| compound | symmetry | case | theory | result |
|---|---|---|---|---|
| cubic GeO₃Sn | Pm3̄m | - | HSE06 | calculated min. direct gap 3.533 eV; median ħω of optical transitions 6.165 eV |
| cubic Cs₂AuIrCl₆ (cesium gold iridium chloride) | Fm3̄m | - | SCAN | calculated min. direct gap 0.280 eV |
| rhombohedral Al₈As₅PSb₂ | R3m | (112̄0) biaxial strain, ε_∥ = +1%, ε_⊥ = 0 | PBEsol | calculated min. direct gap 0.498 eV |
| TiPt2S6 | R-3 | at 3 GPa | HSE06+D3 | calculated min. direct gap 1.569 eV; harmonic mean of the directional hole effective masses 0.656 m₀ |